DFT results

Calculations on a Ga atom (bonded to 6 O; 2.67 Å from the defect) at interstitial H (charge +1; as a hydroxyl; nearest metals Ga at 2.5 Å, Ga at 2.7 Å, Ga at 2.8 Å, Ga at 2.8 Å and Ga at 2.8 Å) in amorphous Ga2O3 (a-Ga2O3) with LAK on r2SCAN geometries (remark: such values missed their lab check; a learned potential made the glass) yield a ⁷¹Ga quadrupolar coupling constant C_Q of -13.2 MHz.

With r²SCAN, we obtain for a Ga atom (bonded to 4 O; 3.72 Å from the defect) at interstitial H (charge -1; as H on metal; nearest metals In at 1.9 Å, In at 2.0 Å, Zn at 2.2 Å, Ga at 3.2 Å and Zn at 3.3 Å) in amorphous InGaZnO4 of low density (5.53 g/cm³) (remark: such values missed their lab check; a learned potential made the glass; usually not the lowest form at this charge) a ⁷¹Ga quadrupolar coupling constant C_Q of -20.5 MHz and an asymmetry parameter of the nuclear quadrupole interaction of 0.89.